Computed values

Compound, Space group, Theory, Result
Cu₃TeS₃Cl, "R3m, rhombohedral", r2SCAN with spin–orbit coupling, valence-band spin splitting 6 meV; VB spin-splitting coefficient α 0.12 eV Å; CB spin splitting 0.00 meV
TiCrMnIr, "F4̄3m, cubic", r2SCAN, NN Cr–Mn separation 2.65 Å; NN Ti–Cr separation 2.65 Å; NN Ti–Ir separation 2.65 Å
C17H13CuN3O6, C2, HSE06, theoretical energy band gap 3.5 eV
CaMg₅(CO₃)(PO₄)₃(OH), "P1̄, triclinic", r2SCAN+rVV10, elastic constant C45 7.5 GPa; elastic constant C46 -1.8 GPa; elastic constant C56 -0.8 GPa
SrAg₂GaSn, "I4mm, tetragonal", r2SCAN, L* 78; a* coordinate in CIELAB color space 4; b* 4; C* (CIELAB color) 5
Cd₄Be₃Si₃O₁₂Te, "P4̄3n, cubic", r2SCAN, elastic constant C11 168 GPa; elastic constant C12 98.0 GPa; elastic constant C44 51.0 GPa
ZrRhSi, "P6̄2m, hexagonal", r2SCAN, volume 16 Å3/atom
CoTi2S4, Fd-3m, r2SCAN, plasma frequency 1.35 eV; RMS Fermi velocity 1.64 ×10⁵ m/s; ρ_0 × λ 50.9 ×10⁻¹⁶ Ω m²; current spin polarization -98 %